DFT results

Y5Rh2Ge in I4/mcm, #140; DFT-r2SCAN; CIELAB lightness L* 76; CIE 1976 a* coordinate 3; b* 0.00; C* 3
CaBiCrO5 in P2_1/c, #14; r²SCAN+U; mean Bader charge on calcium atoms 1.64 e; mean Bader charge on bismuth atoms 1.96 e; mean Bader charge on chromium atoms 2.10 e; mean Bader charge on oxygen atoms -1.14 e